La3TiO6 (Cmc21) by r²SCAN+U => density 5.76 g/cm^3, energy above the convex hull of competing phases 75 meV/atom
SbIF2 (Pca21) by r²SCAN+D4 => density 4.79 g/cm^3, energy above the convex hull of competing phases 61 meV/atom
NaLaSn6 (Fm-3m) by DFT-r2SCAN => density 6.69 g/cm^3, crystal binding energy relative to isolated atoms 3.34 eV atom⁻¹, density of states at the Fermi level 0.358 per eV per atom
NaAg3NiPdO6 (R3c) by DFT-r2SCAN => density 6.90 g/cm^3, energy above the convex hull of competing phases -3 meV/atom, crystal binding energy relative to isolated atoms 3.66 eV atom⁻¹
Tb2Fe12As7 (P-6) by DFT-r2SCAN => density 8.03 g/cm^3, energy above the convex hull of competing phases 94 meV/atom, density of states at the Fermi level 0.52 per eV per atom
Bi(IO3)(SO4) (P21/c) by r²SCAN+rVV10 => density 6.22 g/cm^3, energy above the convex hull of competing phases -22 meV/atom, crystal binding energy relative to isolated atoms 3.84 eV atom⁻¹
ScInGa2S6 (P31) by DFT-r2SCAN => density 3.43 g/cm^3, energy above the convex hull of competing phases 49 meV/atom, crystal binding energy relative to isolated atoms 4.09 eV atom⁻¹
SrMg2N2 (P-3m1) by DFT-r2SCAN => density 3.80 g/cm^3, energy above the convex hull of competing phases -30 meV/atom, crystal binding energy relative to isolated atoms 3.83 eV atom⁻¹